Within transition-state theory on optB88-vdW//r2SCAN+rVV10, tricarbonyl(trimethylenemethane)ruthenium adsorbed on a full inhibitor layer of 2,2,6,6-tetramethyl-3,5-heptanedione (enol) (bound by Hthd → C11H19O2* + ½ H2; 1.9 per nm²), less one molecule per cell, on bare Ru(0001) (1.57 nm² cell) (remark: not checked against measurements; with estimated vibrations) is found to have a Arrhenius activation energy of molecular desorption (250 °C) of 1.21 eV, a log10 of the rate constant of molecular desorption in s⁻¹ (150 °C) of 3.7, a log10 of the rate constant of molecular desorption in s⁻¹ (250 °C) of 6.5 and a log10 of the rate constant of molecular desorption in s⁻¹ (350 °C) of 8.4.
Within transition-state theory on optB88-vdW//r2SCAN+rVV10, RuO4 adsorbed on a full inhibitor layer of butanal (bound by butanal → C4H7O* + ½ H2; 5.6 per nm²) on bare TiN(100) (1.78 nm² cell) (remark: not checked against measurements; each molecule is taken to wait as the bound ion; the adsorbed precursor is ionized, so this holds only at about one per cell; with estimated vibrations) is found to have a Arrhenius activation energy of molecular desorption (250 °C) of 1.00 eV, a log10 of the rate constant of molecular desorption in s⁻¹ (150 °C) of 3.5, a log10 of the rate constant of molecular desorption in s⁻¹ (250 °C) of 5.8 and a log10 of the rate constant of molecular desorption in s⁻¹ (350 °C) of 7.3.
Within transition-state theory on r2SCAN+rVV10, HfCl4 adsorbed on a full inhibitor layer of acetic acid (bound by AcOH + OH* → C2H3O2* + H2O; 3.9 per nm²) on amorphous Ta2O5 with 4.7 OH per 100 Å² of surface (1.27 nm² surface unit cell) (remark: not checked against measurements; one patch of a glass that a learned potential made; the slab has a lower form; with estimated vibrations) is found to have a Arrhenius activation energy of molecular desorption (250 °C) of 1.79 eV, a log10 of the prefactor of molecular desorption in s⁻¹ (250 °C) of 17.1, a log10 of the rate constant of molecular desorption in s⁻¹ (150 °C) of -4.3, a log10 of the rate constant of molecular desorption in s⁻¹ (250 °C) of -0.2 and a log10 of the rate constant of molecular desorption in s⁻¹ (350 °C) of 2.6.
Within transition-state theory on HSE06-D3(BJ)//r2SCAN+rVV10, bis(diethylamino)silane adsorbed on amorphous Si3N4 with 4.3×10¹⁴ cm⁻² NH2 and 4.3×10¹⁴ cm⁻² NH (2.33 nm² surface unit cell) (remark: not checked against measurements; one patch of a glass that a learned potential made; the slab has a lower form) is found to have a Arrhenius activation energy of molecular desorption (250 °C) of 0.90 eV, a log10 of the rate constant of molecular desorption in s⁻¹ (150 °C) of 8.1, a log10 of the rate constant of molecular desorption in s⁻¹ (250 °C) of 10.2, a log10 of the rate constant of molecular desorption in s⁻¹ (350 °C) of 11.6 and a log10 of the rate constant of molecular desorption in s⁻¹ (450 °C) of 12.5.
Within transition-state theory on r2SCAN+rVV10, tricarbonyl(trimethylenemethane)ruthenium adsorbed on a full inhibitor layer of trimethoxy(propyl)silane (bound by Si(nPr)(OMe)3 + H* → SiC5H13O2* + CH4O; 2.5 per nm²), less one molecule per cell, on amorphous HfO2 with 6.7 OH per 100 Å² of surface (1.19 nm² surface unit cell) (remark: not checked against measurements; one patch of a glass that a learned potential made; with estimated vibrations) is found to have a Arrhenius activation energy of molecular desorption (250 °C) of 0.59 eV, a log10 of the prefactor of molecular desorption in s⁻¹ (250 °C) of 17.6, a log10 of the rate constant of molecular desorption in s⁻¹ (150 °C) of 10.5, a log10 of the rate constant of molecular desorption in s⁻¹ (250 °C) of 11.9 and a log10 of the rate constant of molecular desorption in s⁻¹ (350 °C) of 12.8.
Within transition-state theory on r2SCAN+rVV10, bis(acetylacetonato)dicarbonylruthenium adsorbed on a full inhibitor layer of bis(dimethylamino)dimethylsilane (bound by SiMe2(NMe2)2 + H* → SiC4H12N* + C2H7N; 2.1 per nm²) on amorphous SiO2 with 4.1 OH per 100 Å² of surface (1.45 nm² surface unit cell) (remark: not checked against measurements; one patch of a glass that a learned potential made; the slab has a lower form; with estimated vibrations) is found to have a Arrhenius activation energy of molecular desorption (250 °C) of 0.69 eV, a log10 of the prefactor of molecular desorption in s⁻¹ (250 °C) of 18.7, a log10 of the rate constant of molecular desorption in s⁻¹ (150 °C) of 10.5, a log10 of the rate constant of molecular desorption in s⁻¹ (250 °C) of 12.1 and a log10 of the rate constant of molecular desorption in s⁻¹ (350 °C) of 13.1.
Within transition-state theory on ωB97M-V//r2SCAN+rVV10, tricarbonyl(cycloheptatriene)molybdenum adsorbed on a full inhibitor layer of (dimethylamino)trimethylsilane (bound by SiMe3(NMe2) + H* → SiC3H9* + C2H7N; 2.7 per nm²), less one molecule per cell, on amorphous Al2O3 with 7.2 OH per 100 Å² of surface (1.11 nm² surface unit cell) (remark: not checked against measurements; one patch of a glass that a learned potential made; the slab has a lower form; with estimated vibrations) is found to have a Arrhenius activation energy of molecular desorption (250 °C) of 1.05 eV, a log10 of the rate constant of molecular desorption in s⁻¹ (150 °C) of 7.4, a log10 of the rate constant of molecular desorption in s⁻¹ (250 °C) of 9.8 and a log10 of the rate constant of molecular desorption in s⁻¹ (350 °C) of 11.4.
Bis(ethylcyclopentadienyl)ruthenium adsorbed on a full inhibitor layer of 1-hexyne (bound by BuCCH → C6H9* + ½ H2; 6.1 per nm²), less one molecule per cell, on Cu (111), bare (1.48 nm² surface unit cell) was studied in transition-state theory on r2SCAN+rVV10 (remark: not checked against measurements; with estimated vibrations), where its Arrhenius activation energy of molecular desorption (250 °C) equals 0.62 eV, its log10 of the prefactor of molecular desorption in s⁻¹ (250 °C) equals 18.2, its log10 of the rate constant of molecular desorption in s⁻¹ (150 °C) equals 10.8 and its log10 of the rate constant of molecular desorption in s⁻¹ (250 °C) equals 12.2.
HfCl4 adsorbed on a full inhibitor layer of aniline (bound by aniline → aniline*; 1.8 per nm²) on Pt (111), bare (1.67 nm² surface unit cell) was studied in transition-state theory on optB88-vdW//r2SCAN+rVV10 (remark: not checked against measurements; it binds more strongly between the inhibitors; rates may be too high at low temperature; with estimated vibrations), where its Arrhenius activation energy of molecular desorption (250 °C) equals 1.19 eV, its log10 of the rate constant of molecular desorption in s⁻¹ (150 °C) equals 2.0, its log10 of the rate constant of molecular desorption in s⁻¹ (250 °C) equals 4.7 and its log10 of the rate constant of molecular desorption in s⁻¹ (350 °C) equals 6.5.
RuO4 adsorbed on W native oxide, modeled as a-WO3 with 4.1 OH/nm² (1.46 nm² surface unit cell) was studied in transition-state theory on ωB97M-V//r2SCAN+rVV10 (remark: not checked against measurements; one patch of a glass that a learned potential made), where its Arrhenius activation energy of molecular desorption (250 °C) equals 0.53 eV, its log10 of the rate constant of molecular desorption in s⁻¹ (150 °C) equals 9.3, its log10 of the rate constant of molecular desorption in s⁻¹ (250 °C) equals 10.5, its log10 of the rate constant of molecular desorption in s⁻¹ (350 °C) equals 11.3 and its log10 of the rate constant of molecular desorption in s⁻¹ (450 °C) equals 11.9.
Within transition-state theory on r2SCAN+rVV10, Si2Cl6 adsorbed on W (110), bare (1.13 nm² surface unit cell) (remark: a lower, reacted state exists) is found to have a Arrhenius activation energy of molecular desorption (250 °C) of 0.76 eV, a log10 of the prefactor of molecular desorption in s⁻¹ (250 °C) of 17.1, a log10 of the rate constant of molecular desorption in s⁻¹ (150 °C) of 7.9, a log10 of the rate constant of molecular desorption in s⁻¹ (250 °C) of 9.7, a log10 of the rate constant of molecular desorption in s⁻¹ (350 °C) of 10.9 and a log10 of the rate constant of molecular desorption in s⁻¹ (450 °C) of 11.7.
Within transition-state theory on optB88-vdW//r2SCAN+rVV10, MoO2Cl2 adsorbed on a full inhibitor layer of aniline (bound by aniline → C6H6N* + ½ H2; 2.6 per nm²) on Mo (110), bare (1.54 nm² surface unit cell) (remark: not checked against measurements; the adsorbed precursor is ionized, so this holds only at about one per cell; with estimated vibrations) is found to have a Arrhenius activation energy of molecular desorption (400 °C) of 1.01 eV, a log10 of the rate constant of molecular desorption in s⁻¹ (250 °C) of 6.6, a log10 of the rate constant of molecular desorption in s⁻¹ (400 °C) of 8.8 and a log10 of the rate constant of molecular desorption in s⁻¹ (550 °C) of 10.2.
Within transition-state theory on r2SCAN+rVV10, MoF6 adsorbed on OH-terminated 4H-SiC(0001) (one OH per surface Si atom) (0.98 nm² surface unit cell) (remark: not checked against measurements; an electron probably moves on adsorption; on the hexagonally stacked one of this polytype's two terraces) is found to have a Arrhenius activation energy of molecular desorption (250 °C) of 0.24 eV, a log10 of the prefactor of molecular desorption in s⁻¹ (250 °C) of 14.8, a log10 of the rate constant of molecular desorption in s⁻¹ (150 °C) of 11.9, a log10 of the rate constant of molecular desorption in s⁻¹ (250 °C) of 12.5, a log10 of the rate constant of molecular desorption in s⁻¹ (350 °C) of 12.8 and a log10 of the rate constant of molecular desorption in s⁻¹ (450 °C) of 13.0.
Within transition-state theory on rev-vdW-DF2//r2SCAN+rVV10, tricarbonyl(trimethylenemethane)ruthenium adsorbed on a full inhibitor layer of acetylacetone (enol) (bound by Hacac → C5H7O2* + ½ H2; 2.7 per nm²), less one molecule per cell, on bare Co(0001) (1.47 nm² cell) (remark: not checked against measurements; the inhibitors move aside, over an unknown barrier; with estimated vibrations) is found to have a Arrhenius activation energy of molecular desorption (250 °C) of 2.21 eV, a log10 of the rate constant of molecular desorption in s⁻¹ (150 °C) of -8.1, a log10 of the rate constant of molecular desorption in s⁻¹ (250 °C) of -3.1 and a log10 of the rate constant of molecular desorption in s⁻¹ (350 °C) of 0.3.
Within transition-state theory on HSE06-D3(BJ)//r2SCAN+rVV10, Mo(C6H6)2 adsorbed on Cu native-oxide surrogate, Cu2O(100) with 5.6 bridging OH per square nanometer (1.43 nm² surface unit cell) (remark: not checked against measurements; a structure isn't fully relaxed) is found to have a Arrhenius activation energy of molecular desorption (250 °C) of 0.94 eV, a log10 of the rate constant of molecular desorption in s⁻¹ (150 °C) of 5.3, a log10 of the rate constant of molecular desorption in s⁻¹ (250 °C) of 7.5, a log10 of the rate constant of molecular desorption in s⁻¹ (350 °C) of 8.9 and a log10 of the rate constant of molecular desorption in s⁻¹ (450 °C) of 10.0.
MoCl5 adsorbed on bare C54-TiSi2(001) slab (1.57 nm² surface unit cell) was studied in transition-state theory on r2SCAN+rVV10 (remark: not checked against measurements; the slab has a lower form), where its Arrhenius activation energy of molecular desorption (250 °C) equals 7.37 eV, its log10 of the prefactor of molecular desorption in s⁻¹ (250 °C) equals 19.1, its log10 of the rate constant of molecular desorption in s⁻¹ (150 °C) equals -68.7, its log10 of the rate constant of molecular desorption in s⁻¹ (250 °C) equals -51.9, its log10 of the rate constant of molecular desorption in s⁻¹ (350 °C) equals -40.6 and its log10 of the rate constant of molecular desorption in s⁻¹ (450 °C) equals -32.3.